First-principles data

We ran r²SCAN on CaNiPt2Al2 (Cmmm) and found that its mean distance from Pt to its 8 nearest neighbours is 2.642 Å. We ran r²SCAN on Ti<sub>8</sub>ZnPt<sub>3</sub> (C2/m) and found that its mean distance from Pt to its 8 nearest neighbours is 2.729 Å and its mean distance from Zn to its 8 nearest neighbours is 2.723 Å.